Calculated properties

Compound & Space group & System & Theory & Remark & Isotropic component of the ¹⁷⁷Hf hyperfine tensor [MHz] & ¹⁷⁷Hf dipolar HFC A$_{dip}$ (A∥ = A$_{iso}$ + 2A_dip) [MHz] \\
\hline
m-HfO$_{2}$ & - & Br$_{O}$ defect, charge 0, spin 1/2, on the O site with 3 Hf at a mean 2.08 Å, about C1 symmetry, nucleus: Hf with 7 O at 2.05 to 2.26 Å, 5.48 Å from the atom with the most spin & DD-PBE0 on HSE06 geometries & hardly checked against measurements for such a metal; the orbital term is left out, and may be large; the isotropic part lacks core polarization & 11.8 & -0.28 \\
HfZrO4 & Pc & W on Hf's site next to a vacancy of Zr, polar orthorhombic phase, Hf and Zr in alternate (001) planes, charge -1, spin 1/2, about C1 symmetry, nucleus: Hf with 7 O at 2.01 to 2.29 Å, 2.12 Å from the atom with the most spin & DD-PBE0 on HSE06 geometries & this charge is never the stable one; the isotropic part lacks core polarization & -22.0 & -0.67 \\